DFT results

Formula & Case & Functional & Shortest bond length from W to the ligand's phenolic O [Å] & Longest bond length from W to the ligand's phenolic O [Å] & Bond length from W to the ligand's phenolic OH [Å] & Length of the terminal W–oxo bond [Å] \\
\hline
[WO(C₆H₄O₂)(C₆H₅O₂)₂] in water & distorted octahedral, singlet, ligand bound by 4 phenolic O and 1 phenolic OH, protonated at coordinated phenolic O and phenolic O; ligand, in any protonation state: catecholate & B3LYP-D4/C-PCM with no outer waters & 1.893 & 1.987 & 2.409 & 1.717 \\